{"formula": "monoclinic RbGeCl3", "sg": "No. 11", "xc": "r²SCAN+rVV10", "Rb 4p orbital occupancy per atom": 6.0, "barycentre of the filled part of the Rb 4p band referenced to the valence band edge Ev [eV]": -9.16, "Ge 4s orbital occupancy per atom": 1.8, "barycentre of the filled part of the Ge 4s band referenced to the valence band edge Ev [eV]": -5.29, "Ge 4p orbital occupancy per atom": 1.8, "Cl 3p orbital occupancy per atom": 5.5}
{"formula": "La4N2BrCl", "sg": "P-6m2", "xc": "DFT-r2SCAN", "Br 4p orbital occupancy per atom": 5.3, "band center ε_4p − EF of occupied Br states [eV]": -6.22, "Cl 3p orbital occupancy per atom": 5.3, "band center ε_3p − EF of occupied Cl states [eV]": -6.98}
{"formula": "monoclinic La3Pd2Cu", "sg": "No. 11", "xc": "DFT-r2SCAN", "La 5d orbital occupancy per atom": 2.2, "band center ε_5d − EF of occupied La states [eV]": -1.92, "La 4f orbital occupancy per atom": 0.1, "band center ε_4f − EF of occupied La states [eV]": -2.05, "Pd 4d orbital occupancy per atom": 9.2, "band center ε_4d − EF of occupied Pd states [eV]": -3.39}
{"formula": "monoclinic Ag2Zn3Al", "sg": "No. 15", "xc": "DFT-r2SCAN", "Ag 4d orbital occupancy per atom": 9.8, "band center ε_4d − EF of occupied Ag states [eV]": -5.74, "Zn 3d orbital occupancy per atom": 10, "band center ε_3d − EF of occupied Zn states [eV]": -7.98, "Al 3p orbital occupancy per atom": 3.0, "band center ε_3p − EF of occupied Al states [eV]": -4.18}